Calculated properties

[AM05] Cd3HgS2Te2 (P3m1), +2% uniaxial strain along [0001], other dimensions held: energy relative to the unstrained cell = 2.756 meV/atom, uniaxial stress, positive in tension = 1.515 GPa
[GFN1-xTB (tight binding)] GaAl2P2As (I-4m2), +4.5% uniaxial strain along [110], other dimensions held: energy relative to the unstrained cell = 12.98 meV/atom, uniaxial stress, positive in tension = 4.129 GPa
[DFT-HSE06] MnPt8 (#139), shear strain of +2.25% between the [100] and [001] directions (remark: doubtful): energy relative to the unstrained cell = 2.973 meV/atom, shear stress = 2.782 GPa
[r2SCAN+D3(BJ)] 1T-hafnium diselenide, uniaxial strain ∥ [11-20]: -2.4%, transverse dimensions constant: energy relative to the unstrained cell = 6.255 meV/atom, uniaxial stress, positive in tension = -3.311 GPa
[DFT-r2SCAN] Zn4SeSPo2 (I-4), +1% uniaxial strain along [110]: energy relative to the unstrained cell = 0.527 meV/atom, uniaxial stress, positive in tension = 0.648 GPa
[r2SCAN+D3(BJ)] Bi2SSb2SeTe4 (#8), [001] axis strained uniaxially by -1%: energy relative to the unstrained cell = 0.545 meV/atom, uniaxial stress, positive in tension = -0.563 GPa
[r2SCAN+SOC] Sn2PbSi5 (P-42m), -1.5% uniaxial strain along [001]: energy relative to the unstrained cell = 1.468 meV/atom, uniaxial stress, positive in tension = -1.190 GPa
[DFT-r2SCAN] CdTe2Zn (#26), shear strain of +1.5% between the [100] and [001] directions: energy relative to the unstrained cell = 0.337 meV/atom, shear stress = 0.227 GPa
[DFT-PBEsol] Al2As3B (#156), (0001) in-plane biaxial strain of +3%: energy relative to the unstrained cell = 17.46 meV/atom, mean in-plane stress, positive in tension = 4.524 GPa
[DFT-PBEsol] AlPbO3 (P-31m), +1% uniaxial strain along [11-20], other dimensions held: energy relative to the unstrained cell = 0.883 meV/atom, uniaxial stress, positive in tension = 1.876 GPa
[MACE-MPA-0 (machine-learned potential)] BiCaI6K (#149), (0001) in-plane biaxial strain of +0.8%: energy relative to the unstrained cell = 0.398 meV/atom, mean in-plane stress, positive in tension = 0.161 GPa
[PET-OMAD-S (machine-learned potential)] BrClILi3 (#9), (100) in-plane biaxial strain of -0.75%: energy relative to the unstrained cell = 0.291 meV/atom, mean in-plane stress, positive in tension = -0.257 GPa
[Tersoff (force field)] BeO (P42/mnm), +4.5% biaxial strain in the (110) plane, other dimensions held: energy relative to the unstrained cell = 42.81 meV/atom, mean in-plane stress, positive in tension = 17.25 GPa
[DFT (LDA)] Sn2Si3Ge5 (R3m), +2.25% shear strain between [0001] and [1-100]: energy relative to the unstrained cell = 1.569 meV/atom, shear stress = 0.967 GPa
[OFR2] BeZn3Te4 (I-42m), +2% biaxial strain in the (001) plane: energy relative to the unstrained cell = 4.034 meV/atom, mean in-plane stress, positive in tension = 1.442 GPa
[MS1] wurtzite cadmium telluride (#186), (11-20) in-plane biaxial strain of +1.5%: energy relative to the unstrained cell = 2.761 meV/atom, mean in-plane stress, positive in tension = 0.968 GPa
[DFT-r2SCAN] AgKO4Zn3 (#8), (010) biaxial strain, ε∥ = +2.4%, ε⊥ = 0: energy relative to the unstrained cell = 9.681 meV/atom, mean in-plane stress, positive in tension = 4.486 GPa
[BEEF-vdW] w-boron arsenide, (10-10) in-plane biaxial strain of -0.5%: energy relative to the unstrained cell = 0.785 meV/atom, mean in-plane stress, positive in tension = -1.762 GPa
[DFT-HSE06] Sn7Se5Te2 (R-3m), +6.75% shear strain between [11-20] and [0001]: energy relative to the unstrained cell = 19.51 meV/atom, shear stress = 3.229 GPa
[GFN1-xTB (tight binding)] NiAs-type aluminum arsenide (#194), uniaxial strain ∥ [0001]: +2%, transverse dimensions constant (remark: doubtful: it relaxed to a cell whose proportions differ from the given one's by over 8%): energy relative to the unstrained cell = 3.701 meV/atom, uniaxial stress, positive in tension = 3.104 GPa
[DFT-PBEsol] Se3Sn4Te (#166), (0001) in-plane biaxial strain of +0.75%: energy relative to the unstrained cell = 0.723 meV/atom, mean in-plane stress, positive in tension = 0.562 GPa
[DFT-PBEsol] In4AlP4As (Imm2), +3% biaxial strain in the (010) plane, other dimensions held: energy relative to the unstrained cell = 21.03 meV/atom, mean in-plane stress, positive in tension = 4.242 GPa
[Stillinger-Weber (force field)] CdHg2S4Zn (#8), uniaxial strain ∥ [100]: -1.5%, transverse dimensions constant: energy relative to the unstrained cell = 1.769 meV/atom, uniaxial stress, positive in tension = -1.615 GPa
[DFT-PBEsol] MgGeN2 (magnesium germanium nitride) (#160), (10-10) in-plane biaxial strain of +3%: energy relative to the unstrained cell = 17.21 meV/atom, mean in-plane stress, positive in tension = 7.350 GPa